Fe2Co [C2/m] / DFT-r2SCAN / field gradient Vzz (Co): -1.43 ×10²¹ V/m² / field gradient's asymmetry (Co): 0.24 / quadrupole coupling size (Co): 14.5 MHz / highest NQR line (Co): 3.09 MHz
monoclinic KTe6 [#15] / r²SCAN+rVV10 / field gradient Vzz (K): -0.88 ×10²¹ V/m² / field gradient's asymmetry (K): 0.49 / quadrupole coupling size (K): 1.29 MHz / highest NQR line (K): 0.668 MHz